Simulation summary

amorphous In-Ga-Zn oxide (In:Ga:Zn = 1:2:1), In atom (neighbours O at 2.09, 2.09, 2.11, 2.19 and 2.24 Å; nearest metal Zn at 3.09 Å; 2.74 Å from the defect) at interstitial H (charge 0; as unbonded H; nearest metals Zn at 2.3 Å, Ga at 2.5 Å, Zn at 2.7 Å, Ga at 2.7 Å and In at 2.7 Å) by LAK on r2SCAN geometries (remark: a learned potential made the glass; this form is never the stable one in HSE06) → spin-up minus spin-down s-electron count in the atomic PAW sphere -0.003 electrons, p component of the local spin magnetization in the PAW sphere -0.003 electrons, d spin density integrated over the atom's PAW sphere 0.000 electrons
amorphous InGaZnO4 (cooled at 270 K/ps), O atom (neighbours Ga at 1.90 Å (which has 5 O), Ga at 2.00 Å (5 O), In at 2.16 Å (4 O); 3.54 Å from the defect) at an O vacancy holding one H (charge 0; as H on metal; the missing O was bonded to 2 In and 1 Ga; nearest metals In at 2.0 Å, Zn at 2.2 Å, Zn at 2.6 Å, Zn at 2.7 Å and Ga at 2.9 Å) by HSE06 on r2SCAN geometries (remark: a learned potential made the glass; it may ionize in a larger cell) → spin-up minus spin-down s-electron count in the atomic PAW sphere 0.008 electrons, p component of the local spin magnetization in the PAW sphere 0.054 electrons
gallium zinc oxide (amorphous, 1 Ga per 1 Zn), O atom (neighbours Ga at 1.87 Å (which has 3 O), Ga at 1.93 Å (5 O), Zn at 2.10 Å (4 O), Zn at 2.21 Å (5 O); 2.3 Å from the defect) at an O vacancy (charge +1; the missing O was bonded to 1 Ga and 2 Zn; nearest metals Ga at 1.8 Å, Zn at 2.1 Å, Zn at 2.2 Å, Ga at 2.9 Å and Ga at 3.3 Å) by HSE06 on r2SCAN geometries (remark: a learned potential made the glass; this form is never the stable one in HSE06) → spin-up minus spin-down s-electron count in the atomic PAW sphere 0.009 electrons, p component of the local spin magnetization in the PAW sphere 0.088 electrons
amorphous Ga-Zn oxide (Ga:Zn = 5:1), O atom (neighbours Ga at 1.81 Å (which has 4 O), Ga at 1.90 Å (3 O), Ga at 1.97 Å (5 O); 3.77 Å from the defect) at an O vacancy holding one H (charge 0; as H on metal; the missing O was bonded to 3 Ga; nearest metals Ga at 1.8 Å, Ga at 1.9 Å, Ga at 2.8 Å, Ga at 2.9 Å and Zn at 3.4 Å) by HSE06 on r2SCAN geometries (remark: a learned potential made the glass; the structure isn't a minimum in HSE06; this form is never the stable one in HSE06) → spin-up minus spin-down s-electron count in the atomic PAW sphere 0.010 electrons, p component of the local spin magnetization in the PAW sphere 0.077 electrons
indium zinc oxide (amorphous, 1 In per 3 Zn), O atom (neighbours Zn at 1.99 Å (which has 4 O), Zn at 2.06 Å (5 O), In at 2.12 Å (5 O), In at 2.18 Å (4 O); 3.13 Å from the defect) at an O vacancy (charge +1; the missing O was bonded to 1 In and 3 Zn; nearest metals In at 1.9 Å, Zn at 2.2 Å, Zn at 2.5 Å, Zn at 2.5 Å and In at 3.3 Å) by LAK on r2SCAN geometries (remark: a learned potential made the glass; it may ionize in a larger cell; this form is never the stable one in HSE06) → spin-up minus spin-down s-electron count in the atomic PAW sphere 0.009 electrons, p component of the local spin magnetization in the PAW sphere 0.048 electrons
a-InGaZnO (In:Ga:Zn = 1:4:1), Ga atom (neighbours O at 1.84, 1.86, 1.86 and 1.87 Å; nearest metal Ga at 3.06 Å; 4.41 Å from the defect) at an O vacancy (charge +1; the missing O was bonded to 1 In and 2 Ga; nearest metals In at 1.6 Å, Ga at 2.6 Å, Ga at 3.1 Å, Zn at 3.3 Å and Ga at 3.4 Å) by HSE06 on r2SCAN geometries (remark: a learned potential made the glass; this form is never the stable one in HSE06) → spin-up minus spin-down s-electron count in the atomic PAW sphere 0.002 electrons, p component of the local spin magnetization in the PAW sphere 0.001 electrons, d spin density integrated over the atom's PAW sphere 0.001 electrons
gallium zinc oxide (amorphous, 1 Ga per 2 Zn), H atom (neighbours Zn at 1.85 Å (which has 4 O), Zn at 1.86 Å (4 O); nearest O at 2.37 and 2.47 Å) with the most spin in its sphere at interstitial H (charge 0; as H on metal; nearest metals Zn at 1.9 Å, Zn at 1.9 Å, Zn at 2.8 Å, Ga at 2.9 Å and Ga at 3.4 Å) by HSE06 on r2SCAN geometries (remark: a learned potential made the glass; the structure isn't a minimum in HSE06; this form is never the stable one in HSE06) → spin-up minus spin-down s-electron count in the atomic PAW sphere 0.263 electrons
indium gallium oxide (amorphous, 2 In per 1 Ga), O atom (neighbours Ga at 1.87 Å (which has 4 O), Ga at 1.88 Å (3 O), Ga at 2.10 Å (6 O); 2.67 Å from the defect) at an O vacancy (charge +1; the missing O was bonded to 2 In and 2 Ga; nearest metals Ga at 1.8 Å, In at 2.5 Å, Ga at 2.6 Å, In at 2.8 Å and Ga at 3.4 Å) by LAK on r2SCAN geometries (remark: a learned potential made the glass; it may ionize in a larger cell; this form is never the stable one in HSE06) → spin-up minus spin-down s-electron count in the atomic PAW sphere 0.009 electrons, p component of the local spin magnetization in the PAW sphere 0.064 electrons
amorphous In-Ga oxide (In:Ga = 1:2), In atom (neighbours O at 2.05, 2.05, 2.13, 2.19 and 2.23 Å; nearest metal Ga at 3.11 Å; 4.66 Å from the defect) at an O vacancy (charge +1; the missing O was bonded to 3 Ga; nearest metals Ga at 1.8 Å, Ga at 2.3 Å, Ga at 2.7 Å, Ga at 2.9 Å and Ga at 3.0 Å) by LAK on r2SCAN geometries (remark: a learned potential made the glass; it may ionize in a larger cell; this form is never the stable one in HSE06) → spin-up minus spin-down s-electron count in the atomic PAW sphere 0.004 electrons, p component of the local spin magnetization in the PAW sphere 0.002 electrons, d spin density integrated over the atom's PAW sphere 0.001 electrons
amorphous In-Ga-Zn oxide (In:Ga:Zn = 1:1:4), Zn atom (neighbours O at 1.95, 1.97, 2.10, 2.11 and 2.48 Å; nearest metal Zn at 2.85 Å; 4.31 Å from the defect) at interstitial H (charge 0; as H on metal; nearest metals Zn at 1.7 Å, In at 2.0 Å, Zn at 2.7 Å, In at 2.8 Å and Zn at 3.2 Å) by r2SCAN (remark: a learned potential made the glass; the structure isn't a minimum in HSE06; this form is never the stable one in HSE06) → spin-up minus spin-down s-electron count in the atomic PAW sphere -0.003 electrons, p component of the local spin magnetization in the PAW sphere -0.002 electrons, d spin density integrated over the atom's PAW sphere 0.021 electrons
a-InGaZnO (In:Ga:Zn = 3:2:1), In atom (neighbours O at 2.10, 2.17, 2.24, 2.24, 2.25 and 2.40 Å; nearest metal Ga at 3.06 Å; 4.6 Å from the defect) at an O vacancy (charge +1; the missing O was bonded to 3 In and 1 Ga; nearest metals Ga at 1.8 Å, In at 2.3 Å, In at 2.6 Å, In at 2.7 Å and In at 3.7 Å) by LAK on r2SCAN geometries (remark: a learned potential made the glass; this form is never the stable one in HSE06) → spin-up minus spin-down s-electron count in the atomic PAW sphere 0.003 electrons, p component of the local spin magnetization in the PAW sphere 0.002 electrons, d spin density integrated over the atom's PAW sphere 0.000 electrons
indium gallium oxide (amorphous, 1 In per 5 Ga), O atom (neighbours Ga at 1.89 Å (which has 5 O), Ga at 2.04 Å (6 O), Ga at 2.08 Å (5 O), In at 2.09 Å (5 O); 2.72 Å from the defect) at an O vacancy (charge +1; the missing O was bonded to 2 In and 2 Ga; nearest metals Ga at 2.1 Å, In at 2.2 Å, In at 2.2 Å, Ga at 2.6 Å and Ga at 3.1 Å) by HSE06 on r2SCAN geometries (remark: a learned potential made the glass; this form is never the stable one in HSE06) → spin-up minus spin-down s-electron count in the atomic PAW sphere 0.007 electrons, p component of the local spin magnetization in the PAW sphere 0.051 electrons
a-InGaZnO (In:Ga:Zn = 5:1:6), Zn atom (neighbours O at 1.90, 1.97, 2.00 and 2.17 Å; nearest metal Zn at 2.95 Å; 4.84 Å from the defect) at an O vacancy (charge +1; the missing O was bonded to 1 In, 1 Ga and 1 Zn; nearest metals Ga at 1.8 Å, Zn at 2.1 Å, In at 2.4 Å, Zn at 3.3 Å and Zn at 3.8 Å) by HSE06 on r2SCAN geometries (remark: a learned potential made the glass; it may ionize in a larger cell; this form is never the stable one in HSE06) → spin-up minus spin-down s-electron count in the atomic PAW sphere 0.004 electrons, p component of the local spin magnetization in the PAW sphere 0.004 electrons, d spin density integrated over the atom's PAW sphere 0.001 electrons
a-InGaZnO (In:Ga:Zn = 2:1:3), In atom (neighbours O at 2.05, 2.08 and 2.20 Å; nearest metal Zn at 3.00 Å; 1.89 Å from the defect) with the most spin in its sphere at an O vacancy (charge +1; the missing O was bonded to 2 In and 2 Zn; nearest metals In at 1.9 Å, Zn at 2.1 Å, In at 2.4 Å, Zn at 2.5 Å and Zn at 3.5 Å) by LAK on r2SCAN geometries (remark: a learned potential made the glass; this form is never the stable one in HSE06) → spin-up minus spin-down s-electron count in the atomic PAW sphere 0.106 electrons, p component of the local spin magnetization in the PAW sphere 0.093 electrons, d spin density integrated over the atom's PAW sphere 0.002 electrons
a-InGaZnO (In:Ga:Zn = 1:3:6), Zn atom (neighbours O at 1.91, 1.91 and 2.06 Å; nearest metal Ga at 2.88 Å; 1.98 Å from the defect) at an O vacancy (charge +1; the missing O was bonded to 1 In, 1 Ga and 2 Zn; nearest metals Ga at 1.9 Å, Zn at 2.0 Å, Zn at 2.3 Å, In at 2.8 Å and Ga at 3.5 Å) by LAK on r2SCAN geometries (remark: a learned potential made the glass; this form is never the stable one in HSE06) → spin-up minus spin-down s-electron count in the atomic PAW sphere 0.033 electrons, p component of the local spin magnetization in the PAW sphere 0.040 electrons, d spin density integrated over the atom's PAW sphere 0.010 electrons
a-InGaZnO (In:Ga:Zn = 4:2:3), O atom (neighbours Ga at 1.89 Å (which has 5 O), In at 2.15 Å (4 O), In at 2.22 Å (6 O); 3.09 Å from the defect) at an O vacancy (charge +1; the missing O was bonded to 1 In, 1 Ga and 1 Zn; nearest metals Ga at 1.7 Å, In at 2.0 Å, Zn at 2.3 Å, In at 3.2 Å and Zn at 3.4 Å) by LAK on r2SCAN geometries (remark: a learned potential made the glass; this form is never the stable one in HSE06) → spin-up minus spin-down s-electron count in the atomic PAW sphere 0.006 electrons, p component of the local spin magnetization in the PAW sphere 0.088 electrons